DFT results

formula	symmetry	system	theory	magnetic moment [μB/atom]
KTiSe2	R3m	-	rSCAN	0.25
Cr4OS3Cl4	Pmm2	-	rev-vdW-DF2	1.00
MgVCrO4	C2/c	-	r2SCAN	0.00
AlBiFe2O6	R3	on the lattice of ScBiFe2O6	revTPSS	0.00